First-principles data

According to PBEsol on HSE06 geometries, a Be_Si-Ge_Si pair in 4H-silicon carbide (4H polytype, charge -1, spin 1/2, on the hexagonal site of Si and the hexagonal site of Si, about C1 symmetry, nucleus: C with 3 Si at 1.85 to 1.86 Å, with the most spin) has a carbon-13 contact hyperfine coupling of 48.4 MHz, a ¹³C anisotropic hyperfine parameter b (A∥ = a + 2b) of 38.1 MHz and a net spin within the atom's Voronoi cell of 0.412 electrons.

According to HSE06, a Be_C-N_C pair in cubic diamond (carbon) (charge +1, spin 1, about C3v symmetry, nucleus: C with 4 C at 1.53 to 1.55 Å, 2.42 Å from the atom with the most spin, mean of 3 alike) has a carbon-13 contact hyperfine coupling of 5.90 MHz, a ¹³C anisotropic hyperfine parameter b (A∥ = a + 2b) of 2.22 MHz, a net spin within the atom's Voronoi cell of 0.030 electrons, a PAW-sphere s spin population of the atom of 0.002 electrons and an atomic p spin population ρ_p (PAW sphere) of 0.023 electrons.